## InAl2P3 [#156]
PET-OMat-S (machine-learned potential) results
mean atomic volume: 22.6 Å^3/atom